Hg5S2Te3 (space group I-4m2) | r²SCAN | theoretical energy gap: 0.00 eV
intermetallic MoRh2Cu (space group Pmmm) | PET-OMat-S (machine-learned potential) | minimum optical phonon frequency ω_min at the Γ point (imaginary modes negative): 116.0 1/cm
thallium yttrium telluride (TlYTe2) (space group R3m) | HSE | atomic volume: 35.2 Å^3/atom
Ga4Te3Se (space group Pm) | HSE06+D3(BJ) | theoretical energy gap: 0.72 eV
Cd3Hg2SSe4 (space group R3m) | HISS | theoretical smallest direct gap: 0.930 eV
tantalum niobium nitride (Ta5NbN6) (space group P-6) | GGA-PBEsol | atomic volume: 11.2 Å^3/atom
RbCdIrI2Br2Cl2 (space group P1) | BLYP | E_f: -0.97 eV atom⁻¹
Ti3MoAl4 (space group C2) | GGA-PBEsol | density of states N(E) averaged over approximately EF ± 0.2 eV: 0.853 states/eV per atom